First-principles data

We ran DFT-PBEsol on CaBeZn2O4 (I-42m) and found that its compression modulus is 107 GPa.